DFT results

transition-state theory on rev-vdW-DF2//r2SCAN+rVV10 (no better than guessing on published processes) predicts that the initial uptake of MoO2Cl2 after the inhibitor aniline (100 Pa; a layer with a one-molecule gap in each cell wherever it stays) on bare Mo(110) versus 4H-SiC(0001), with one H on each top Si atom (precursor at 10 Pa) (remark: this method missed its lab check on sticking probabilities; first steps on ideal surfaces, not a film's selectivity; this approach missed its lab check on selectivity; uptake on Mo(110) may be too high) has a log10 of the uptake rate on Mo(110) over that on H-terminated SiC (250 °C) of 13.7.